First-principles data

[r2SCAN meta-GGA] cubic MgSc2O4 in Fd-3m, No. 227, absolute temperature 300 K: κ_lat = 23 W/m·K, lattice thermal conductivity κ_l in the absence of isotopic disorder = 23 W/m·K, lattice contribution to the thermal conductivity with 100 nm grains = 11 W/m·K, phonon thermal diffusivity D_ph = 8.8 mm²/s, isochoric heat capacity Cv = 2.62 MJ/(m³ K), heat-capacity-weighted anharmonic linewidth-to-frequency ratio in percent = 1.1
[r²SCAN+rVV10 and r²SCAN] monoclinic Tl3BSe3 in P2_1/m, No. 11: Fröhlich coupling constant α for electrons = 1.32, conduction-band polaron binding energy = 18 meV, electron effective mass including polaronic renormalisation = 0.34 mₑ, Fröhlich polaron coupling constant for holes = 1.77, hole polaron binding energy = 24 meV, effective mass of the hole polaron = 0.67 mₑ
[r2SCAN meta-GGA] monoclinic BaVO2(PO4) in P2_1/c, No. 14: mean Ba on-site force constant = 90 N/m, mean V on-site force constant = 622 N/m, mean P on-site force constant = 949 N/m, mean O on-site force constant = 307 N/m
[r²SCAN+U] Ca6VO8 in I4/mmm: bulk modulus (K) = 116 GPa